First-principles data

SevenNet-0 (machine-learned potential) run on CoPt2Cu (space group P4/mmm) finished: elastic stiffness c44 = 64.56 GPa, polycrystalline Poisson's ratio ν (Hill average) = 0.366, longitudinal sound velocity vl (polycrystalline) = 3.994 km s⁻¹, S-wave velocity of the polycrystalline material = 1.838 km s⁻¹, Debye temperature derived from elastic moduli = 256.9 K
MACE-MPA-0 (machine-learned potential) run on La2PdZnSb2O2 (space group P-4m2) finished: elastic stiffness c44 = 31.44 GPa, polycrystalline Poisson's ratio ν (Hill average) = 0.334, longitudinal sound velocity vl (polycrystalline) = 4.056 km s⁻¹, S-wave velocity of the polycrystalline material = 2.027 km s⁻¹, Debye temperature derived from elastic moduli = 246.0 K
PET-OMat-S (machine-learned potential) run on Ti2CoPt2CuAl2 (space group P-4m2) (remark: not the ground state) finished: elastic stiffness c44 = 81.99 GPa, polycrystalline Poisson's ratio ν (Hill average) = 0.414, longitudinal sound velocity vl (polycrystalline) = 4.635 km s⁻¹, S-wave velocity of the polycrystalline material = 1.778 km s⁻¹, Debye temperature derived from elastic moduli = 246.9 K
PBEsol run on MnTe (space group I4/m), in the unit cell of NiTe finished: elastic stiffness c44 = 46.04 GPa, maximum atom-resolved spin moment = 2.410 μB [lab value: unstrained MnTe (NiAs type, P63/mmc): ordered moment = 5 μB (for Mn)]
SevenNet-l3i5 (machine-learned potential) run on CaBNO5 (space group P3121) finished: elastic stiffness c44 = 36.48 GPa, polycrystalline Poisson's ratio ν (Hill average) = 0.294, longitudinal sound velocity vl (polycrystalline) = 7.464 km s⁻¹, S-wave velocity of the polycrystalline material = 4.034 km s⁻¹, Debye temperature derived from elastic moduli = 622.3 K
PET-MAD-S 1.6 (machine-learned potential) run on ordered CaCuP0.5As0.5 (space group P-6m2) finished: elastic stiffness c44 = 42.05 GPa, polycrystalline Poisson's ratio ν (Hill average) = 0.212, longitudinal sound velocity vl (polycrystalline) = 5.447 km s⁻¹, S-wave velocity of the polycrystalline material = 3.292 km s⁻¹, Debye temperature derived from elastic moduli = 405.5 K
SevenNet-l3i5 (machine-learned potential) run on ZrV3 (space group P4/nmm) finished: elastic stiffness c44 = 24.50 GPa, polycrystalline Poisson's ratio ν (Hill average) = 0.415, longitudinal sound velocity vl (polycrystalline) = 5.245 km s⁻¹, S-wave velocity of the polycrystalline material = 2.001 km s⁻¹, Debye temperature derived from elastic moduli = 269.6 K
PET-OMat-S (machine-learned potential) run on Ca2SbH (space group P4/nmm) finished: elastic stiffness c44 = 24.56 GPa, polycrystalline Poisson's ratio ν (Hill average) = 0.205, longitudinal sound velocity vl (polycrystalline) = 4.710 km s⁻¹, S-wave velocity of the polycrystalline material = 2.869 km s⁻¹, Debye temperature derived from elastic moduli = 331.4 K
PET-OMat-S (machine-learned potential) run on ScZr4TiPb4 (space group P4/m) finished: elastic stiffness c44 = 67.57 GPa, polycrystalline Poisson's ratio ν (Hill average) = 0.270, longitudinal sound velocity vl (polycrystalline) = 4.170 km s⁻¹, S-wave velocity of the polycrystalline material = 2.340 km s⁻¹, Debye temperature derived from elastic moduli = 269.7 K
SevenNet-l3i5+D3(BJ) (machine-learned potential) run on Li2Bi2O2SSe (space group P4mm) finished: elastic stiffness c44 = 25.31 GPa, polycrystalline Poisson's ratio ν (Hill average) = 0.319, longitudinal sound velocity vl (polycrystalline) = 3.993 km s⁻¹, S-wave velocity of the polycrystalline material = 2.059 km s⁻¹, Debye temperature derived from elastic moduli = 268.1 K
MACE-MPA-0 (machine-learned potential) run on Li9Mg2ZnO3 (space group P-3m1) finished: elastic stiffness c44 = 23.78 GPa, polycrystalline Poisson's ratio ν (Hill average) = 0.247, longitudinal sound velocity vl (polycrystalline) = 6.496 km s⁻¹, S-wave velocity of the polycrystalline material = 3.766 km s⁻¹, Debye temperature derived from elastic moduli = 524.5 K
PET-MAD-S 1.6 (machine-learned potential) run on CaZrN2 (space group I-42d) (remark: doubtful: the cell is unstable against strain in DFT) finished: elastic stiffness c44 = 62.17 GPa, polycrystalline Poisson's ratio ν (Hill average) = 0.349, longitudinal sound velocity vl (polycrystalline) = 5.075 km s⁻¹, S-wave velocity of the polycrystalline material = 2.441 km s⁻¹, Debye temperature derived from elastic moduli = 319.7 K